Calculations on *CHNH → *HCN + *H over Mo(110) with RPBE//rev-vdW-DF2 yield an activation barrier from the adsorbed reactant of 1.08 eV.
Calculations on CH3NC(C)O(a) → CH3NCO(a) + C(a) on the ruthenium (10-11) surface with r2SCAN+rVV10//rev-vdW-DF2 (remark: the same calculation in rev-vdW-DF2 missed its lab check) yield an activation barrier from the adsorbed reactant of 0.62 eV.